tetragonal Mg2TeSe in P4/mmm, (3+3) SL / SevenNet-l3i5 (machine-learned potential) / V/N: 23.9 Å^3/atom